reaction Rh(EtCp)(chd)* → Rh(cyclo[CH2CHCHCHCHCH])(EtCp)* + H* on Rh(111) precovered with 5.7 NH per nm², 1.57 nm² cell, chd: 1,3-cyclohexadiene; rev-vdW-DF2 (remark: this method missed its lab check on clean surfaces' barriers; it binds differently on the clean surface); energy of the transition state less that on the clean surface, both relative to the gas 1.04 eV
hydroxylated alpha-phase Al₂O₃ (0001) with 15.3 × 10¹⁴ bridging OH groups per cm², B atom (in BCl; bonded to Cl, and to 3 O of the surface) of the adsorbed product of the step O-H* + O-BCl2* → (O)2BCl* + HCl (earlier: BCl3 binds at O-H and loses Cl as HCl), coverage 0.73 per nm²; HSE06 ΔSCF on r2SCAN+rVV10 geometries (remark: not checked against measurements; the product may have lower forms); core-level B 1s binding-energy shift (relative to B bonded to 3 Cl in gaseous BCl3) -3.42 eV
compacted SiO₂ glass, reaction Si-O + NH3 → Si-NH2 + H-O of one molecule with one Si-O bond, at one 1.64 Å bond picked for a low transition state, with the attacked Si bonded to 4 O, and the leaving O to 2 Si at an angle of 122° to the bond, before the molecule comes; r2SCAN+rVV10 (remark: the glass is a bond-switching model); Bader charge of the attacked Si 3.27 e; Bader charge of the leaving O -1.62 e
uncovered (111) face of copper, N atom (in a molecule with no bond to the surface; bonded to 3 C) of intact adsorbed NEt3, coverage 1.14 per nm²; r2SCAN ΔSCF on r2SCAN+rVV10 geometries (remark: not checked against measurements); initial-state part of the N 1s shift (relative to N bonded to 3 C in gaseous NEt3, after adding the adsorbate-free surface's work function) 1.98 eV
a 6-layer stack of BN in Ab Bc Ca Ab Bc Ab stacking, sites lettered from the bottom, anions in capitals; rev-vdW-DF2 (remark: not checked against measurements); valence band maximum relative to the vacuum above -5.613 eV; conduction band minimum relative to the vacuum above -1.779 eV
hydroxylated (001) face of anatase-phase TiO₂ bearing 4.7 terminal OH groups per square nanometer, C atom (in C5H9N2, which has no bond to the surface; bonded to H and 2 N) of reacted 1,3-dimethylimidazol-2-ylidene (turned into C5H9N2 (with H from the slab, with no bond to the surface)), coverage 0.78 per nm²; HSE06 ΔSCF on r2SCAN+rVV10 geometries (remark: not checked against measurements; the real surface's full reconstruction is left out; other products may be lower); core-level C 1s binding-energy shift (relative to C bonded to 2 N in gaseous IMe) 3.37 eV
clean Al(111) single-crystal surface, ordered monolayer of the sulfonic acid C4H10O3S (R-SO3H → RSO3* + ½ H2, R = butyl), 4.15 molecules per nm², 2 per cell; rev-vdW-DF2; number of gauche bonds in the tails 0 per cell; mean number of bonds to the surface 2 per molecule; mean bond length from the molecule's O to the surface's Al 1.95 Å
bare monoclinic HfO2(-111), Zr atom (bonded to 3 N and 5 C, and to 2 O of the surface) of intact adsorbed ZrCp(NMe2)3, coverage 0.76 per nm²; PBEsol ΔSCF on r2SCAN+rVV10 geometries (remark: its lab check passed, but had no case like this; its calibration, in a metal, may not carry over; less sure for a transition metal in a compound); core-level Zr 3d5/2 binding energy (from the vacuum level of the adsorbate-free surface, calibrated to one measured line) 185.92 eV
IrAl (Pm3̄m), Si substitutional on Al; RPBE on r2SCAN geometries (remark: not checked against measurements); solution energy (against bulk Si and bulk Al) 1.41 eV
the reaction Ru(C6H6)(chd)* → Ru(chd)* + C6H6* on Ru(10-15) precovered with 1.2 chd per nm², 1.69 nm² cell, chd: 1,3-cyclohexadiene; r2SCAN+rVV10//rev-vdW-DF2 (remark: the same calculation in rev-vdW-DF2 missed its lab check on clean surfaces' barriers; an adsorbate's ring lies on the surface, and has nearly left its metal; DFT didn't follow the whole path); activation barrier from the adsorbed reactant 0.23 eV
CF2 adsorbed on Ir(100); r2SCAN+rVV10//rev-vdW-DF2 (remark: the same calculation in rev-vdW-DF2 missed its lab check); formation energy (against HF(g), CH4(g) and H2(g)) 1.52 eV
•N≡Si2Ga dangling bond with an added H, near the interface of Si₃N₄ on polar-face Al₀.₂₅Ga₀.₇₅N, 1.1 Å into the amorphous Si3N4 from interface 1, the metal face, (0001), of Al0.25Ga0.75N against Si3N4; hybrid DFT (HSE06) (remark: one site in one model; a metastable level; the glass itself may hold the carrier; a lower structure may be missing; the carrier is trapped on other atoms nearby; this method missed its lab check); transition level above valence band of Al0.25Ga0.75N (+1/0) 0.77 eV